Compound  Space group  Case  Method  Remark  Frequency up to which the spectral thermal conductivity integrates to 50% of κ$_{lat}$ [THz]  Λ$_{ph}$ at 50% cumulative κ$_{ph}$ [nm]
c-boron nitride  -  silicon replacing nitrogen (Si$_{N}$), q = -1, defect density 1×10²⁰ cm⁻³, RTA at 300 K, without phonon-carrier scattering  PBEsol (partly with r²SCAN force constants) + T-matrix and Boltzmann transport  the same calculation in r2SCAN missed its lab check on dopants that give free carriers; the defect's scattering is probably a little low  7.2  460
zinc-blende Ge$_{0.5}$Si$_{0.5}$  -  rhenium replacing germanium (Re$_{Ge}$), modeled as ordered, q = -1 defects at 1E20/cm³, 300 K, single-mode relaxation-time approximation, no phonon scattering by electrons or holes  r²SCAN + T-matrix and Boltzmann transport  this method missed its lab check on dopants that give free carriers; the real, disordered material conducts heat much less well  1.6  490
cubic diamond (carbon)  -  bismuth at a substitutional site (Bi$_{C}$), q = +1, defect density 1×10²⁰ cm⁻³, RTA at 300 K, without phonon-carrier scattering  r²SCAN + T-matrix and Boltzmann transport  this method missed its lab check on dopants that give free carriers  14  110
indium gallium zinc oxide (ZnInGaO$_{4}$)  R3m  titanium replacing gallium (Ti$_{Ga}$), modeled as ordered, q = +1 defects at 1E20/cm³, 300 K, single-mode relaxation-time approximation, no phonon scattering by electrons or holes  r²SCAN + T-matrix and Boltzmann transport  this method missed its lab check on dopants that give free carriers; the defect's scattering is probably a little low; the real, disordered material conducts heat much less well  1.7  180
wurtzite AlN  P63mc  B on N's site, charge +4, B relaxed off the site, like an interstitial beside a vacancy, no free-carrier scattering, 1e20 defects/cm³, 300 K, relaxation-time approximation  r²SCAN + T-matrix and Boltzmann transport  this method missed its lab check on dopants that give free carriers; the defect's scattering is probably a little low  2.5  770
corundum (aluminum oxide)  -  nickel replacing aluminum (Ni$_{Al}$), q = +1, defect density 1×10²⁰ cm⁻³, RTA at 300 K, without phonon-carrier scattering  PBEsol (partly with r²SCAN force constants) + T-matrix and Boltzmann transport  the same calculation in r2SCAN missed its lab check on dopants that give free carriers; the defect's scattering is probably a little low  4.6  50
beta-silicon nitride  -  arsenic interstitial (As$_{i}$), net charge +2, 1 unpaired e⁻, 1E20 defects/cc, temperature 300 K, relaxation-time approx., free-carrier scattering omitted  PBEsol (partly with r²SCAN force constants) + T-matrix and Boltzmann transport  the same calculation in r2SCAN missed its lab check on dopants that give free carriers; the defect's scattering is probably a little low; leaves out scattering by the defect's spin or reorientation; this method makes the pure crystal's conductivity far too high; rough, as an atom is too loosely held to be harmonic  4.7  150
cubic BAs  F-43m  P on B's site, neutral, 1e20 defects/cm³, 300 K, relaxation-time approximation  PBEsol (partly with r²SCAN force constants) + T-matrix and Boltzmann transport  the same calculation in r2SCAN missed its lab check; rough, as its electronic state depends on the k-points; the force constants are rough  4.2  130